{"compound": "amorphous InGaZnO4 (cooled at 270 K/ps)", "system": "O atom (bonded to 2 In and 1 Zn; 3.75 Å from the defect) at interstitial H (charge +1; as a hydroxyl; nearest metals Ga at 2.3 Å, Zn at 2.5 Å, Zn at 2.6 Å, Ga at 2.6 Å and Zn at 2.8 Å)", "method": "LAK on r²SCAN geometries", "remark": "such values missed their lab check; a learned potential made the glass; includes a lasting rearrangement of the glass", "quadrupole coupling C_Q of ¹⁷O [MHz]": 5.32}